trigonal Y₃ZnGa₂ [#164] by r2SCAN meta-GGA → a 5.039 Å, c 12.34 Å, density 5.770 g cm⁻³, average nearest-neighbor distance 3.060 Å, smallest interatomic separation 3.027 Å
L10 NiMn [#123] by DFT-LDA → magnetic moment per atom 2.08 μ_B/atom
tetragonal TaRuAu [#107] by PBEsol+DMFT → largest long-lived d-shell local moment in the paramagnetic state 0.115 μ_B, largest unscreened (instantaneous) d-shell local moment 1.488 μ_B, effective mass enhancement 1.129
tetragonal Sr₂Zn₇Al [#115] by HSE06 hybrid DFT → density of states within about 0.4 eV of the Fermi energy 0.394 states/eV per atom
orthorhombic Hg₇ZnTe₈ [#38], gold atom occupying a mercury lattice site (Au(Hg)) (site 2 of 4), site fraction 1/14 by MACE-MPA-0 (machine-learned potential) → substitutional energy 0.15 eV
rhombohedral ZnB₂CrO₆ [#148] by PBEsol+DMFT → largest long-lived d-shell local moment in the paramagnetic state 2.014 μ_B, largest unscreened (instantaneous) d-shell local moment 2.334 μ_B
orthorhombic Al₂AsSb [#26], (010) slab, 14.4 Å thick film by r2SCAN meta-GGA → surface energy γ 0.62 J/m^2
tetragonal Mg₂Pt₅AsP [#99] by HSE03 (remark: doubtful: it includes the strain energy of another functional's geometry) → ΔH_mix relative to Mg₂Pt₅P₂ (P4/mmm) and Mg₂Pt₅As₂ (P4/mmm) 3.14 meV/atom
orthorhombic HfPtSi [#62], gallium atom occupying a silicon lattice site (Ga(Si)), site fraction 1/8 by DFT-LDA (remark: doubtful: it includes the strain energy of another functional's geometry) → substitutional energy 0.80 eV
monoclinic Hf₃TiS₂Se₆ [#12], neutral hafnium vacancy (V(Hf)) (next to 4 S and 2 Se), cell size N_atoms = 36 by HSE06+D3(BJ) → calculated largest eigenvalue gap in the neighborhood of the Fermi level 0.745 eV, calculated gap between the highest occupied and lowest unoccupied levels 0.000 eV
orthorhombic TiRhSi [#62], (100) slab, 6.2 Å thick film by rev-vdW-DF2 → calculated band gap Eg 0.00 eV
rhombohedral Cd₂HgO₃ [#166], (112̄0) slab, 6.8 Å thick film by vdW-DF2 → calculated band gap Eg 0.29 eV
Li2BrI [I-42d] by GGA-PBEsol → C13 16.47 GPa, C33 22.81 GPa, C44 8.08 GPa, Poisson's ratio from the Hill-averaged bulk and shear moduli 0.367, aggregate compressional wave velocity VP 2.796 km s⁻¹, transverse elastic wave velocity in the polycrystal 1.282 km s⁻¹
Ta4NbW [P4/mmm], (101) surface, 9.3 Å film by DFT-LDA → density of states within about 0.2 eV of the Fermi energy 1.191 states/eV per atom
monoclinic GeSi₁₁C₂ [#8], boron atom occupying a carbon lattice site (B(C)) (site 1 of 2), site fraction 1/6 by DFT-LDA → density of states within about 0.4 eV of the Fermi energy 0.099 states/eV per atom
monoclinic InAl₃P₃As [#8], (010) slab, 9.9 Å thick film by N12-SX → IP 5.88 eV